Simulation summary

Formula	Space group	Case	Method	Remark	Result
Sc5GeS4	-	(110) film, about 12 Å thick ({210} on the underlying cubic axes)	r²SCAN	-	DOS within ~0.2 eV of E$_F$ 0.467 states/eV per atom
YCuBC	P4/nmm	(100) surface, 5.3 Å film	r²SCAN+rVV10	-	DOS within ~0.2 eV of E$_F$ 0.215 states/eV per atom
PtRuP	#216	(110)-oriented surface, t$_{film}$ = 7.8 Å	DFT-LDA	-	DOS within ~0.2 eV of E$_F$ 0.557 states/eV per atom
MnSeTe	#156	ultrathin sheet, 3 layers thick	SCAN+rVV10	-	DOS within ~0.2 eV of E$_F$ 0.377 states/eV per atom; near-E$_F$ spin polarization 75.49 %; maximum spin magnetic moment on a single atom 3.657 Bohr magnetons
HfIrIn	P-62m	(10-10) surface, 15.5 Å film	HSE	-	DOS within ~0.2 eV of E$_F$ 0.227 states/eV per atom
Cu$_2$NiMn	#119	(100)-oriented surface, t$_{film}$ = 3.6 Å	HSE	-	DOS within ~0.2 eV of E$_F$ 0.282 states/eV per atom; maximum spin magnetic moment on a single atom 4.432 Bohr magnetons
W$_4$B$_3$	#12	(010)-oriented surface, t$_{film}$ = 7.7 Å	GGA-PBEsol	-	DOS within ~0.2 eV of E$_F$ 0.571 states/eV per atom
GeS	#186	-	DFT-LDA	-	DOS within ~0.2 eV of E$_F$ 0.056 states/eV per atom
Ta3W	-	(110) film, about 9 Å thick, with Re for the outermost W	HSE	-	DOS within ~0.2 eV of E$_F$ 0.765 states/eV per atom
NiIr$_2$	#139	(001)-oriented surface, t$_{film}$ = 16.2 Å	r²SCAN	-	DOS within ~0.2 eV of E$_F$ 1.289 states/eV per atom
Co$_5$Mn	#123	-	GGA-PBEsol	doubtful	DOS within ~0.2 eV of E$_F$ 1.420 states/eV per atom; near-E$_F$ spin polarization -31.09 %; maximum spin magnetic moment on a single atom 1.642 Bohr magnetons
Mg2Zr2Zn	I4/mmm	-	GGA-PBEsol	-	DOS within ~0.2 eV of E$_F$ 0.690 states/eV per atom; G$_H$ 34.86 GPa; aggregate Young's modulus Y (VRH) 89.83 GPa; second-order elastic constant C$_{11}$ 102.2 GPa; second-order elastic constant C$_{12}$ 60.61 GPa; second-order elastic constant C$_{13}$ 56.91 GPa